r²SCAN+U predicts that Sr4Nb3MoO12 (Im-3m, no. 229) has an incompressibility of 179 GPa.
DFT (r2SCAN) gives Ni8In (I4/mmm) an incompressibility of 192 GPa.
r²SCAN+rVV10 predicts that Mg4MnTe4S (I-4) has an incompressibility of 43 GPa.
DFT (r2SCAN) predicts that SmZn2 (Imma) has an incompressibility of 63 GPa.